Simulation summary

We ran r2SCAN+rVV10//rev-vdW-DF2 on the reaction Mo(cyclo[C(CHCH3)CHCHCHCHCH])(PhEt)* → Mo(PhEt)* + cyclo[C(CHCH3)CHCHCHCHCH]* on Mo(110) (PhEt: ethylbenzene) (remark: this method puts whole depositions too far uphill) and found that its ΔrE for separately adsorbed species is -0.55 eV.

When the reaction Si(nBu)(OH)3 → C4H11O3Si* + H* (by O-H scission, opening one of the surface's Si-O bonds; Si(nBu)(OH)3 = butyltrihydroxysilane) on amorphous SiO2 with 4.1 OH per nm² (1.45 nm² cell) is calculated with optB88-vdW//r2SCAN+rVV10 (remark: not checked against measurements; one patch of a glass that a learned potential made; the slab has a lower form), the ΔE, separated reactants → adsorbed products, annealed surface is -1.77 eV.

We ran r2SCAN+rVV10//rev-vdW-DF2 on the reaction Ru(EtCp)(dmpd)* + O* → Ru(CH3C(CH2)CHC(CH2)CH2)(EtCp)* + OH* on Ru(10-15) (dmpd: 2,4-dimethylpentadienyl) (remark: this method puts whole depositions too far uphill) and found that its ΔrE for separately adsorbed species is -0.98 eV.

When the decomposition of surface-bound Rh(C2H5)(CO)2 to surface-bound Rh(C2H4)(CO)2 and hydrogen adatom on Rh(111) is calculated with RPBE//rev-vdW-DF2 (remark: this method puts whole depositions too far uphill), the ΔrE for separately adsorbed species is -0.38 eV.

We ran optB88-vdW//rev-vdW-DF2 on the chain-breaking step C6* → 2 CCC* on the Al-terminated RuAl(100) slab (chain-C6: a chain of bare carbon atoms) (remark: not checked against measurements) and found that its ΔrE for separately adsorbed species is 1.27 eV.

When the elementary step CH3NC(CH3)(O)NCH3* → Me-amd* + O* on Ir(111) (Me-amd = N,N'-dimethylacetamidinate) (Me-amd: N,N'-dimethylacetamidinate) is calculated with optB88-vdW//rev-vdW-DF2 (remark: not checked against measurements), the ΔrE for separately adsorbed species is -0.93 eV.

We ran ωB97M-V//r2SCAN+rVV10 on the reaction Hf(NMe2)4 → HfC8H24N4(H)* (in which the surface's O-H bond parts, with what it took from the surface in brackets; Hf(NMe2)4 = tetrakis(dimethylamido)hafnium) at a full inhibitor layer of methanesulfonic acid (bound by MeSO3H + OH* → CH3SO3* + H2O; 4.2 per nm²), less one molecule per cell, on a-HfO2 (6.7 OH/nm²) (1.19 nm² supercell) (remark: not checked against measurements; one patch of a glass that a learned potential made; the reference layer relaxed to a lower form) and found that its E(adsorbed products) − E(separated reactants) is -1.50 eV.

When the reaction cyclo[C(CHCH)CHCHCHCH]* + O* → cyclo[C(CHC)CHCHCHCH]* + OH* on Co(0001) is calculated with optB88-vdW//rev-vdW-DF2 (remark: not checked against measurements), the ΔrE for separately adsorbed species is 0.27 eV.

When the reaction Co(iPr-amd)2* → Co(CH3CH(CH3)NC(CH3)NC(CH3)CH3)(iPr-amd)* + H* on Co/Si-terminated CoSi(100) (iPr-amd: N,N'-diisopropylacetamidinate) is calculated with optB88-vdW//rev-vdW-DF2 (remark: this method puts whole depositions too far uphill; close to its periodic image, so may depend on the cell's size), the ΔrE for separately adsorbed species is 0.47 eV.

When the reaction RuCp2* → Ru(cyclo[CCHCHCHCH])(Cp)* + H* on Ru/Si-terminated CsCl-type RuSi(110) is calculated with RPBE//rev-vdW-DF2 (remark: this method puts whole depositions too far uphill), the ΔrE for separately adsorbed species is 0.08 eV.

When the reaction SiH2N(C(CH3)(NCH(CH3)2))(CH(CH3)2)* → SiHN(C(CH3)(NCH(CH3)2))(CH(CH3)2)* + H* on Ni/Si-terminated NiSi(010) (axes b < a < c) is calculated with rev-vdW-DF2 (remark: not checked against measurements), the ΔrE for separately adsorbed species is -0.05 eV.

When the reaction NH2* + H* → NH* + H2(g) (elimination from an adsorbed fragment; the group's H leaves with the other site's H) at two neighbouring top atoms (In-NH2 and In-H) on otherwise H-terminated InN(0001) (H coverage of 3/4 monolayer, surface supercell of 1.30 nm²) is calculated with r2SCAN+rVV10 (remark: not checked against measurements; the surface rearranged as it relaxed), the reaction energy to the separated products is 1.24 eV, the ΔE_rxn (adsorbed products, before desorption) is 1.14 eV and the energy of desorption of the gaseous product is 0.10 eV.

When the reaction [C4H9S]* + Hf(NMe2)4 → NMe2* + [C4H9S]Hf(NMe2)3 (Hf(NMe2)4 = tetrakis(dimethylamido)hafnium) at a full inhibitor layer of butanethiol (bound by BuSH + OH* → C4H9S* + H2O; 3.1 per nm²), less one molecule per cell, on a-Ta2O5 (4.7 OH/nm²) (1.27 nm² supercell) is calculated with rev-vdW-DF2//r2SCAN+rVV10 (remark: not checked against measurements; one patch of a glass that a learned potential made; the slab has a lower form), the E(adsorbed products) − E(separated reactants) is -1.20 eV and the reaction energy to the fully separated products, referenced to the separated reactants is -0.26 eV.

We ran r2SCAN+rVV10 on the reaction [C4H9S]* + SiH2I2 → I* + [C4H9S]SiH2I* at a full inhibitor layer of butanethiol (bound by BuSH → C4H9S* + ½ H2; 6.1 per nm²) on bare Cu(111) surface (1.48 nm² supercell) (remark: not checked against measurements; a product has no bond to the surface, and might desorb) and found that its E(adsorbed products) − E(separated reactants) is 0.42 eV.

When the reaction OH* → H* + O* on Si-terminated NbSi2(10-12) is calculated with optB88-vdW//rev-vdW-DF2 (remark: not checked against measurements; the surface itself rearranges), the ΔrE for separately adsorbed species is -0.75 eV.

We ran optB88-vdW//r2SCAN+rVV10 on the reaction Mo(PhEt)2 → Mo(PhEt)* + PhEt* (Mo(PhEt)2 = bis(ethylbenzene)molybdenum) on pristine TiN(100) (1.16 nm² supercell) (remark: not checked against measurements; a structure isn't fully relaxed) and found that its E(adsorbed products) − E(separated reactants) is -2.34 eV.

When the reaction Y-O + H2O → Y-OH + H-O of one molecule with one Y-O bond in a-Y2O3 (at one representative 2.49 Å Y–O bond, attacked Y coordinated by 5 O, leaving O by 4 Y at 102°, 114° and 115° to that bond) is calculated with r2SCAN+rVV10 (remark: this method missed its lab check on reaction energies; a learned potential made the glass; other bonds change too; the search is unsure in glasses with a metal; the molecule falls apart with no barrier; the attacked bond doesn't fully break), the energy of reaction from the separated gas molecule and glass, negative when energetically favored is 0.53 eV.

When Si3H8(a) + Cl(a) → SiH3SiH2SiH2(a) + HCl(a) on TaSi2(10-12) (Si-terminated) is calculated with r2SCAN+rVV10//rev-vdW-DF2 (remark: not checked against measurements), the ΔrE for separately adsorbed species is 0.52 eV.

When the reaction AlH(CH3)2* → Al(CH3)2* + H* on Al/Ni-terminated NiAl(110) precovered with 12.8 Al per nm² (0.94 nm² cell) is calculated with rev-vdW-DF2 (remark: this method puts whole depositions too far uphill; an adsorbed state may be short-lived), the ΔrE for separately adsorbed species is 0.24 eV.

When the reaction [C3H4F3S]* + MoO2Cl2 → Cl* + [C3H4F3S]MoO2Cl at a full inhibitor layer of CF3C2H4SH (bound by CF3C2H4SH + NH2* → C3H4SF3* + NH3; 3.4 per nm²), less one molecule per cell, on a-Si3N4 surface bearing 4.3 NH2 groups and 4.3 NH groups per nm² (1.16 nm² supercell) is calculated with optB88-vdW//r2SCAN+rVV10 (remark: not checked against measurements; its edge-sharing tetrahedra may be unusually reactive; one patch of a glass that a learned potential made; the reference layer relaxed to a lower form; the slab has a lower form), the reaction energy to the fully separated products, referenced to the separated reactants is 0.52 eV.

When the reaction Al(iPr-amd)(C2H5)2* → Al(iPr-amd)(C2H5)* + C2H5* on Al-terminated θ-CuAl2(001) (iPr-amd: N,N'-diisopropylacetamidinate) is calculated with r2SCAN+rVV10//rev-vdW-DF2 (remark: this method puts whole depositions too far uphill), the ΔrE for separately adsorbed species is -0.39 eV.

When the ligand transfer F* + SiCl4 → Cl* + SiFCl3, which hands Cl to the added Al atom (originally bonded to 5 F) on α-AlF3(01-12) with an added AlF3 monomer (1.92 nm² surface cell) is calculated with r2SCAN+rVV10 (remark: not checked against measurements; the product has a lower form), the energy of the separated products relative to the separated reactants is 0.72 eV and the ΔE_des of the gaseous product is 1.15 eV.

We ran HSE06-D3(BJ)//r2SCAN+rVV10 on the reaction SiCl2(g) → SiCl2* (addition to dangling bonds; the Si atom bridges the two sites) at two neighbouring atoms of a step's edge (bare Si and bare Si) on otherwise hydrogen-terminated Si(001) 2x1 surface with non-rebonded SB-type steps (4.73 nm² surface cell) (remark: not checked against measurements) and found that its ΔE_rxn from the separated reactants to the product is -2.63 eV.

We ran RPBE//rev-vdW-DF2 on Al(CH3)Cl2(ads) → AlCl2(ads) + CH3(ads) on γ-TiAl(110) with Al termination (remark: this method puts whole depositions too far uphill) and found that its ΔrE for separately adsorbed species is 0.24 eV.

When the reaction Si-O + H2O → Si-OH + H-O of one molecule with one Si-O bond in borophosphosilicate glass (Si28B6P4O75, B:P:Si = 3:2:14) (for one 1.62 Å Si–O bond chosen for its low-energy transition state, attacked Si coordinated by 4 O, leaving O by 2 Si, Si–O–Si angle 144°) is calculated with r2SCAN+rVV10 (remark: this method missed its lab check on reaction energies; the glass is a bond-switching model), the energy of reaction from the separated gas molecule and glass, negative when energetically favored is -0.46 eV.

When the reaction CH3C* → CH3* + C* on Al/Co-terminated CoAl(110) is calculated with RPBE//rev-vdW-DF2 (remark: not checked against measurements), the ΔrE for separately adsorbed species is 0.87 eV.

We ran optB88-vdW//r2SCAN+rVV10 on the reaction Ta(NtBu)(NMe2)3 → C10H26N4Ta* + H* (by C-H scission; Ta(NtBu)(NMe2)3 = (tert-butylimido)tris(dimethylamido)tantalum) at a full inhibitor layer of butanethiol (bound by BuSH → C4H9* + S* + ½ H2; 2.7 per nm²), less one molecule per cell, on bare W(110) surface (1.48 nm² supercell) (remark: not checked against measurements; the inhibitors move aside, over an unknown barrier) and found that its E(adsorbed products) − E(separated reactants) is -1.61 eV.

We ran optB88-vdW//rev-vdW-DF2 on the reaction SiH3I* → SiH2I* + H* on Si-terminated C49-TiSi2(021) (axes a < c < b) (remark: not checked against measurements) and found that its ΔrE for separately adsorbed species is -1.08 eV.

When the dissociation of SiBr2* into SiBr* and Br* on Si-terminated hexagonal MoSi2(10-11) is calculated with optB88-vdW//rev-vdW-DF2 (remark: not checked against measurements; the surface itself rearranges), the ΔrE for separately adsorbed species is -0.46 eV.

When the reaction OH* + EtOH → OEt* + H2O (EtOH = ethanol) on hydroxylated (-111) surface of monoclinic ZrO2, with 4.5 bridging OH groups per nm² (1.33 nm² supercell) is calculated with r2SCAN+rVV10 (remark: not checked against measurements), the E(adsorbed products) − E(separated reactants) is -1.43 eV, the reaction energy to the fully separated products, referenced to the separated reactants is -0.10 eV and the energy required to desorb the gaseous product is 1.33 eV.

We ran rev-vdW-DF2 on the decomposition of chemisorbed or physisorbed Ir(CH2CHCH2) to surface-bound Ir(CH2CHCH) and H on Al/Ir-terminated IrAl(110) (remark: this method puts whole depositions too far uphill) and found that its ΔrE for separately adsorbed species is -0.11 eV.

We ran r2SCAN+rVV10//rev-vdW-DF2 on the reaction TiBr* → Ti* + Br* on Si-terminated TiSi(210) (axes b < c < a) (remark: this method puts whole depositions too far uphill) and found that its ΔrE for separately adsorbed species is 1.15 eV.